Computed values

H in place of N at the 180° domain wall on (10-10) in wurtzite AlN, the zigzag inversion boundary IDB*, charge +2, one defect per 93 Å² of wall, wall moving held flat | PBEsol on r2SCAN+rVV10 geometries (remark: not checked against measurements) | pristine-wall migration barrier for the same area of wall: 2.868 eV
N in place of O at the 180° domain wall on (010) in polar orthorhombic (Pca21) HfO2, with the tetragonal pattern kept and the polar layers in register, charge -1, defect at (0.25, 0.25, 0.25) of the non-polar parent's cell, 4-fold O site, one defect per 53 Å² of wall, wall moving with oxygen staying in its cation tetrahedron | HSE06 on r2SCAN+rVV10 geometries (remark: not checked against measurements) | pristine-wall migration barrier for the same area of wall: 0.254 eV
(La_Hf, V_O) defect pair at the 180° domain wall parallel to (010) in the polar orthorhombic Pca2₁ phase of HfO2, Pbca-type wall reversing the tetragonal pattern but keeping polar-layer registry, q = +1 complex involving a 3-coordinate O site, at (0, 0, 0) and (0.25, -0.25, 0.25) in the paraelectric parent cell, one per 53 Å² of wall, switching path with O going through the cation plane | r2SCAN+rVV10 (remark: not checked against measurements) | pristine-wall migration barrier for the same area of wall: 0.826 eV
In substituting for Hf at the 180° domain wall on (010) in ferroelectric orthorhombic (Pca2_1) Hf0.5Zr0.5O2, X2^- mode changes sign across the DW, polar layers unshifted (locally Pbca), [001] layered cation ordering, q = -1, site (0, 0, 0) in the nonpolar reference cell, 1 defect/53 Å² of DW, DW motion by O shifts across the cation plane | r2SCAN on r2SCAN+rVV10 geometries (remark: not checked against measurements) | pristine-wall migration barrier for the same area of wall: 0.774 eV